Simulation summary

| Crystal | Space group | Case | Theory | Remark | Result |
|---|---|---|---|---|---|
| CI adsorbate on Ru(0001) | - | - | rev-vdW-DF2 | this method missed its lab check | formation energy relative to CH4(g), HI(g) and H2(g) 0.44 eV |
| complex formed by HfCl4 and Si(O)(OSiH3)2 before they react in the gas phase to yield Hf(OSiCl(OSiH3)2)Cl3 | - | singlet; second reactant: a molecular model of a silanone, which is an Si=O; surface modeled: silica | PW6B95-D3(BJ)//ωB97X-D3(BJ) | not checked against measurements | enthalpy change from the free reactants at 298 K -103.8 kJ mol⁻¹ |
| gas-phase dissociative ionization e⁻ + WO(NMe2) → W(NMe2)⁺ + O + 2 e⁻ | - | - | B2GP-PLYP-D3(BJ)//ωB97X-D3(BJ) | not checked against measurements | thermodynamic threshold energy at 0 K 13.87 eV |
| MoSi2 | I4/mmm | Pd on Mo's site | RPBE + defect scattering theory | not checked against measurements; only the initial slope, as a whole at.% may add far less | orientationally averaged specific residual resistivity (dilute limit) 110 μΩ cm per at.% |
| amorphous HfO2 with 6.7×10¹⁴ OH/cm² | - | reaction O-H* + SnCl4 → O-SnCl3* + HCl, surface cell area 1.19 nm² | r²SCAN+rVV10 | one patch of a glass that a learned potential made | length of the Sn-O bond created by the reaction, measured in the product 1.92 Å |
| Pt(111) without adsorbates | - | one impact of a neutral 4 eV Xe atom, θi = 45° from the normal, impact parameters b1 = 0.94 Å and b2 = 1.90 Å (both top-layer Pt), Ts = 0 K | r²SCAN molecular dynamics | not checked against measurements; one trajectory, not a mean | exit angle of the scattered Xe from the surface normal 63 °; scattering angle θ of reflected xenon (from the direction of incidence) 72 ° |
| amorphous InGaZnO_x (In/Ga/Zn molar ratio 2/2/1) | - | O atom (bonded to 2 Ga and 2 Zn; 2.81 Å from the defect) at interstitial H (charge -1; as a hydroxyl; nearest metals Zn at 2.4 Å, In at 2.7 Å, In at 2.8 Å, Ga at 2.9 Å and In at 3.1 Å) | LAK on r²SCAN geometries | such values missed their lab check; a learned potential made the glass; metals trap two of the electrons, and in HSE06 such forms are almost never as stable as charge +1 | electric quadrupole coupling constant C_Q of the O-17 nucleus 3.27 MHz |
| clean (110) facet of Mo | - | reaction MoCp2H2 → MoH(C5H5)2* + H* (MoCp2H2 = bis(cyclopentadienyl)dihydridomolybdenum), 1.12 nm² supercell, gas pressure 10 Pa | transition-state theory on optB88-vdW//r²SCAN+rVV10 | r2SCAN+rVV10 missed its lab check on sticking probabilities; a lower path may exist; the adsorbed molecule has a nearly broken bond; the product isn't quite the equation's; the saddle may be that of another motion | log10 of net reaction events per site per second at 150 °C, disregarding competing reactions 4.2; log10 of net reaction events per site per second at 250 °C, disregarding competing reactions 4.2; log10 of net reaction events per site per second at 350 °C, disregarding competing reactions 4.1; log10 of net reaction events per site per second at 450 °C, disregarding competing reactions 4.1 |
| amorphous InGaZnO4 quenched at 270 K/ps | - | In atom (bonded to 6 O; to 5 O without the defect; 3.95 Å from the defect) at interstitial H (charge -1; as H on metal; nearest metals Ga at 1.6 Å, Zn at 2.3 Å, Zn at 2.5 Å, In at 3.1 Å and Ga at 3.1 Å) | HSE06 on r²SCAN geometries | such values missed their lab check, which had only other elements; a learned potential made the glass; usually not the lowest form at this charge | ¹¹⁵In NMR quadrupolar coupling parameter C_Q -226 MHz |
| β-Si3N4(0001) with surface group densities of 6.0 nm⁻² for OH and 6.0 nm⁻² for NH | - | etch step (*N)2(*NH)SiF + HCl(g) → (*N)(*NH)SiClF + *NH (HCl breaking the Si-N back bond (to *N)), cell area 1.50 nm² | HSE06-D3(BJ)//r²SCAN+rVV10 | not checked against measurements; the surface is metastable, as it has a lower form | energy change on adsorption of the intact reactant (negative if bound) -0.30 eV; product energy relative to the separated reactants 1.16 eV; ΔEr for the best of the sites examined (separated reactants to product) 0.58 eV |
| reaction Ru(PF3)* → Ru* + PF3* on Ru/Si-terminated CsCl-type RuSi(110) | - | - | r²SCAN+rVV10//rev-vdW-DF2 | this method puts whole depositions too far uphill | ΔrE for separately adsorbed species -0.06 eV |
| initially bare anatase TiO2(101), after replacing 5.2 O per nm² by S | - | 1.16 nm² supercell | r²SCAN+rVV10 | - | VBM of the upper half of the slab vs. vacuum -7.11 eV; LUMO level of the upper half of the slab relative to vacuum -5.75 eV |